[harmonic transition-state theory on r2SCAN+rVV10//rev-vdW-DF2] the reaction Rh(MeCp)(chd)* → Rh(cyclo[CH2CHCHCHCHCH])(MeCp)* + H* on Rh(211) precovered with 7.3 CO per nm², 1.78 nm² cell, chd: 1,3-cyclohexadiene (remark: the same calculation in rev-vdW-DF2 missed its lab check on clean surfaces' barriers; the barrier may be too low, as DFT didn't follow the whole path; the slab's lower magnetic state isn't used; may be too fast, as any rise to the separated fragments isn't counted): log10 of the forward rate coefficient in s⁻¹ at 200 °C = 7.3, log10 of the forward rate coefficient in s⁻¹ at 300 °C = 8.5, log10 of the forward rate coefficient in s⁻¹ at 400 °C = 9.3, log10 γ (reaction probability per gas-phase collision with the surface, no blocking by the layer, 300 °C) = 0.0
[harmonic transition-state theory on RPBE//rev-vdW-DF2] the reaction Mo(CH2CHCH2)Cp(CO)2* → Mo(CH2CHCH2)Cp(CO)* + CO* on Mo(110) precovered with 4.6 O per nm², 1.75 nm² cell (remark: may be too fast, as any rise to the separated fragments isn't counted): log10 of the forward rate coefficient in s⁻¹ at 200 °C = 9.1, log10 of the forward rate coefficient in s⁻¹ at 300 °C = 9.8, log10 of the forward rate coefficient in s⁻¹ at 400 °C = 10.2
[harmonic transition-state theory on r2SCAN+rVV10//rev-vdW-DF2] the reaction CH3C(O)CHC(CH2)O* + O* → CH2C(O)CHC(CH2)O* + OH* on Ir(100) (remark: the same calculation in rev-vdW-DF2 missed its lab check on barriers): 200 °C forward rate constant per site at unit coverages, log10(k/s⁻¹) = 4.0, 300 °C forward rate constant per site at unit coverages, log10(k/s⁻¹) = 5.6, 400 °C forward rate constant per site at unit coverages, log10(k/s⁻¹) = 6.8, log10(k_rev/s⁻¹) at 300 °C, per site at unit coverages = 0.2
[harmonic transition-state theory on rev-vdW-DF2] reaction Ru(CH2CHCH2)2(cod)* → Ru(CH2CHCH2)(cod)* + CH2CHCH2* on Ru(0001) precovered with 7.5 O per nm², 1.59 nm² cell, cod: 1,5-cyclooctadiene (remark: this method missed its lab check on clean surfaces' barriers; the saddle is mainly another motion than the bond's breaking; may be too fast, as any rise to the separated fragments isn't counted): log10 of the forward rate coefficient in s⁻¹ at 200 °C = -0.1, log10 of the forward rate coefficient in s⁻¹ at 300 °C = 2.3, log10 of the forward rate coefficient in s⁻¹ at 400 °C = 3.9
[harmonic transition-state theory on optB88-vdW//rev-vdW-DF2] reaction IrF6* + H* → IrF5* + HF* on Si-terminated IrSi(011) (axes b < a < c) precovered with 10.2 H per nm², slab cell with a surface area of 1.57 nm² (remark: the same calculation in rev-vdW-DF2 missed its lab check on clean surfaces' barriers; the barrier may be too low, as DFT didn't follow the whole path; DFT didn't follow the whole path; may be too fast, as any rise to the separated fragments isn't counted; further bonds break past the saddle): 200 °C forward rate constant per site at unit coverages, log10(k/s⁻¹) = -2.2, 300 °C forward rate constant per site at unit coverages, log10(k/s⁻¹) = 0.7, 400 °C forward rate constant per site at unit coverages, log10(k/s⁻¹) = 2.7
[harmonic transition-state theory on rev-vdW-DF2] reaction AlH(N(CH3)2)2* → Al(N(CH3)2)2* + H* on Al/Ru-terminated RuAl(110) (remark: this method missed its lab check on barriers): log10 of the forward rate coefficient in s⁻¹ at 200 °C = 10.9, log10 of the forward rate coefficient in s⁻¹ at 300 °C = 11.3, log10 of the forward rate coefficient in s⁻¹ at 400 °C = 11.6, log10 of the reactive sticking probability at 300 °C = 0.0
[harmonic transition-state theory on r2SCAN+rVV10//rev-vdW-DF2] the reaction ZrBr4* + AlI2* → AlBrI2* + ZrBr3* on Al-terminated D023-ZrAl3(110) (remark: the same calculation in rev-vdW-DF2 missed its lab check on barriers; further bonds break past the saddle): 200 °C forward rate constant per site at unit coverages, log10(k/s⁻¹) = 4.2, 300 °C forward rate constant per site at unit coverages, log10(k/s⁻¹) = 5.7, 400 °C forward rate constant per site at unit coverages, log10(k/s⁻¹) = 6.8, log10(k_rev/s⁻¹) at 300 °C, per site at unit coverages = 9.8